Computed values

Calculations on SrSn(PO4)2 (P-3, No. 147) with r2SCAN meta-GGA yield an electrons per atom (filled shells, Sn 5s) of 0.6, a band centre from the valence band top (filled shells, Sn 5s) of -8.32 eV, an electrons per atom (filled shells, Sn 5p) of 0.9, a band centre from the valence band top (filled shells, Sn 5p) of -5.88 eV, an electrons per atom (filled shells, P 3p) of 1.1 and a band centre from the valence band top (filled shells, P 3p) of -4.96 eV. With r2SCAN meta-GGA, we obtain for Sc3Ga4Ge2 (P-62m, No. 189) an electrons per atom (filled shells, Ge 4s) of 1.3, a band centre from the Fermi level (filled shells, Ge 4s) of -9.35 eV, an electrons per atom (filled shells, Ge 4p) of 3.1 and a band centre from the Fermi level (filled shells, Ge 4p) of -3.51 eV.